Calculated properties

According to HSE06+D3(BJ), triclinic AuSe₆Br₂ (space group P1̄) (remark: doubtful: the average over energy may be far from the value at the Fermi level itself, and can even change the other way) has a density of states within about 0.4 eV of the Fermi level of 0.280 states/eV per atom.